Computed values

r2SCAN+rVV10 predicts that the reaction Ru(EtCp)2 → C14H17Ru* + H* (by C-H scission; Ru(EtCp)2 = bis(ethylcyclopentadienyl)ruthenium) at a full inhibitor layer of iodoethane (bound by EtI → C2H4* + I* + ½ H2; 2.5 per nm²) on Ru(0001) (clean surface) (1.57 nm² periodic slab model) (remark: the inhibitors move aside, over an unknown barrier) has an interatomic distance between the reacting carbon and hydrogen atoms at the transition state of 1.65 Å, an interatomic distance between the reacting hydrogen and ruthenium atoms at the transition state of 1.66 Å and an interatomic distance between the reacting carbon and ruthenium atoms at the transition state of 2.20 Å.